First-principles data

| compound | symmetry | system | theory | remark | result | expt. |
|---|---|---|---|---|---|---|
| TiN | Fm-3m | (112) surface, unreconstructed, vicinal to N-ended (111), lowest-energy edge termination in PBEsol at midway chemical potentials, whose least coordinated atom is N with 3 neighbours, with 0.33 fewer N atoms per period than the crystal and its terraces would have | r2SCAN+rVV10 on rescaled PBEsol geometries | not checked against measurements | WF 5.35 eV | TiN (Fm-3m): work function = 3.9 eV (device electrode) |
| CoSi₂ | - | (113) slab, CaF₂ structure, non-reconstructed, cut off-axis from (111), complete Si–Co–Si sandwich atop each terrace, step-edge termination with the third lowest PBEsol energy midway between the Si-rich and Co-rich limits, fewest neighbors on Co (4), 1 fewer Si per edge repeat than bulk and terraces account for | DFT (PBEsol) | not checked against measurements | WF 4.17 eV | - |
| Al₂Pt | Fm3̄m | (210) slab, outer planes as cut: Pt/Al2/Pt/Al2 at depths of 0.0/0.7/1.3/2.0 Å | rev-vdW-DF2 | not checked against measurements | WF 4.53 eV | - |
| silver (111) surface | - | - | r2SCAN+rVV10 | - | WF 4.53 eV | - |
| Cu | Fm-3m | cleavage through a sheet of Mg on Cu sites in the (111) plane, 4.52 Mg per nm² or 1 per 4 primitive cells of the plane, neutral cell, cut between atomic planes 2.06 Å apart, with Mg on the relaxed surface after cleaving | r2SCAN meta-GGA | - | WF (of the face with Mg) 4.04 eV | - |
| MoSi₂ | - | (4 3 1̄) surface plane, C11b structure, unreconstructed, vicinal to (110), second lowest-energy edge termination in PBEsol at midway chemical potentials, whose least coordinated atom is Si with 5 neighbours, with 1 more Si atom per period than the crystal and its terraces would have | r2SCAN+rVV10 on rescaled PBEsol geometries | not checked against measurements | WF 4.59 eV | - |
| ZrSi₂ | Cmcm | (010) slab, outer planes as cut: Si2/Zr/Si/Si at depths of 0.0/2.1/2.9/4.5 Å, axes: 3.7 × 14.8 × 3.7 Å | optB88-vdW//rev-vdW-DF2 | not checked against measurements | WF 5.41 eV | ZrSi2 (Cmcm): work function = 4.1 eV |
| Ti | P63/mmc | (11-24) surface, unreconstructed, vicinal to (0001) | LDA on rescaled PBEsol geometries | not checked against measurements | WF 3.51 eV | Ti (hcp, P63/mmc): work function = 4.33 eV |
| Ir(111) under 1.5% of biaxial compression | - | - | RPBE | - | WF 5.32 eV | - |
| Rh(111) with 1/4 ML of substitutional Si in the topmost layer | - | - | DFT (PBEsol) | the added element's arrangement is assumed | WF 5.10 eV | - |
| NbSi2 | P6422 | (10-12) surface, outer planes as cut: NbSi/Nb/NbSi/Si at depths of 0.0/0.5/0.9/1.3 Å | RPBE//rev-vdW-DF2 | not checked against measurements | WF 3.62 eV | NbSi2 (P6222): work function = 4.34 eV |
| Ru | P6₃/mmc | (202̄1) slab, non-reconstructed, misoriented from (101̄1), terraces capped by a narrowly spaced plane pair, second most energetically favorable edge termination at the PBEsol level, its lowest-coordination site being Ru with 6 nearest neighbors | DFT (PBEsol) | not checked against measurements | WF 4.60 eV | Ru (hexagonal close packed, P63/mmc): work function = 4.71 eV |